Simulation summary

With SCAN, we obtain for HfSnS4 [C2/c, No. 15] (remark: doubtful: it includes the strain energy of another functional's geometry) an energy of formation of -1.0 eV/atom. With GGA-PBEsol, we obtain for NiCuSn2 [P-3m1, No. 164] a volume of 17 Å³/atom.